Calculated properties

1. Nb3W2Mo2 (space group R-3m): PBEsol cell volume per atom 16.2 A^3/atom